Simulation summary

Crystal, Space group, Case, Theory, Surface energy [J/m2]
CsNi4Ga2Se2, No. 123, "(001) facet, spin-unpolarized", PBE, 0.21
PdCdSb, No. 216, (331) facet, PBE, 0.66